When a Sb atom (bonded to 3 O) of gaseous triethoxoantimony (Sb(OEt)3) (isolated molecule) is calculated with PBEsol ΔSCF on r²SCAN+rVV10 geometries (remark: its lab check passed, but lacked some of these elements), the core-level Sb 3d5/2 binding-energy shift (relative to Sb bonded to 3 H in gaseous SbH3) is 0.28 eV.
We ran r²SCAN ΔSCF on r²SCAN+rVV10 geometries on a Sb atom (bonded to 3 C, and to 3 Cu of the surface) of intact adsorbed SbMe3 on bare Cu(111) (coverage 1.14 per nm²) (remark: not checked against measurements) and found that its core-level Sb 3d5/2 binding-energy shift (relative to Sb bonded to 3 C in gaseous SbMe3, after adding the adsorbate-free surface's work function) is -0.47 eV, its initial-state part of the Sb 3d5/2 shift (relative to Sb bonded to 3 C in gaseous SbMe3, after adding the adsorbate-free surface's work function) is 2.15 eV and its final-state (screening) part of the Sb 3d5/2 shift (relative to Sb bonded to 3 C in gaseous SbMe3, after adding the adsorbate-free surface's work function) is -2.62 eV.